When BaLuPd2P2 (P-3m1) is calculated with r2SCAN, the density of electronic states g(E) within roughly 0.2 eV on either side of the Fermi level is 0.215 states/eV per atom, the free-carrier plasma energy averaged over all directions is 3.830 eV, the ab-plane unscreened plasma frequency is 4.677 eV, the Drude ħω_p (c-axis component) is 0.520 eV, the (ρλ)_avg over directions is 25.76 10⁻¹⁶ Ω m² and the (ρλ)_ab is 17.28 10⁻¹⁶ Ω m². We ran MS0 on trigonal Cu₃Co₄Ge₂ (P3̄m1) and found that its density of electronic states g(E) within roughly 0.2 eV on either side of the Fermi level is 0.629 states/eV per atom, its spin polarization ratio near the Fermi energy is -33.62 % and its highest spin moment of any atom is 1.536 μB. We ran WC on tetragonal NbZn₂Ag (P4/mmm) (on the lattice of NbAu2Ag) and found that its density of electronic states g(E) within roughly 0.2 eV on either side of the Fermi level is 0.439 states/eV per atom and its mean Fermi speed is 5.566 10⁵ m/s. We ran optB88-vdW on trigonal Fe₇Al₂ (P3̄m1) (+3.6% biaxial strain in the (0001) plane, other dimensions held) and found that its density of electronic states g(E) within roughly 0.2 eV on either side of the Fermi level is 0.752 states/eV per atom, its spin polarization ratio near the Fermi energy is -25.96 % and its highest spin moment of any atom is 2.433 μB. We ran HSE06 on Au (Fm-3m) (-0.75% uniaxial strain along [111]) and found that its density of electronic states g(E) within roughly 0.2 eV on either side of the Fermi level is 0.235 states/eV per atom, its mean Fermi speed is 16.34 10⁵ m/s, its strain energy is 0.534 meV per atom and its σ (uniaxial, tension positive) is -0.952 GPa. We ran LDA on rhombohedral LaCuGa₂ (R3̄m) (on the lattice of LaAuGa2) and found that its density of electronic states g(E) within roughly 0.2 eV on either side of the Fermi level is 0.501 states/eV per atom and its mean Fermi speed is 5.030 10⁵ m/s. When tetragonal Y₃PdZn₂ (P4/mmm) is calculated with TPSS, the density of electronic states g(E) within roughly 0.2 eV on either side of the Fermi level is 0.713 states/eV per atom. We ran HISS on tetragonal ZrTi₂MoGe₂ (P4mm) and found that its density of electronic states g(E) within roughly 0.2 eV on either side of the Fermi level is 0.425 states/eV per atom. We ran LDA+SOC on trigonal Y₂C (P3̄m1) and found that its density of electronic states g(E) within roughly 0.2 eV on either side of the Fermi level is 1.041 states/eV per atom and its mean Fermi speed is 2.211 10⁵ m/s. We ran PBEsol on tetragonal LaZr₂Zn (P4/mmm) and found that its density of electronic states g(E) within roughly 0.2 eV on either side of the Fermi level is 0.665 states/eV per atom, its mean Fermi speed is 3.308 10⁵ m/s, its free-carrier plasma energy averaged over all directions is 3.467 eV, its ab-plane unscreened plasma frequency is 3.738 eV, its Drude ħω_p (c-axis component) is 2.848 eV and its (ρλ)_avg over directions is 18.18 10⁻¹⁶ Ω m². We ran LDA on Zr4Cu (I4/mmm) (on the lattice of Zr4Ag) and found that its density of electronic states g(E) within roughly 0.2 eV on either side of the Fermi level is 1.012 states/eV per atom. When rhombohedral HfNbP₂ (R3m) is calculated with optB88-vdW, the density of electronic states g(E) within roughly 0.2 eV on either side of the Fermi level is 0.586 states/eV per atom, the mean Fermi speed is 3.993 10⁵ m/s, the free-carrier plasma energy averaged over all directions is 4.005 eV, the ab-plane unscreened plasma frequency is 3.810 eV, the Drude ħω_p (c-axis component) is 4.367 eV and the (ρλ)_avg over directions is 13.08 10⁻¹⁶ Ω m².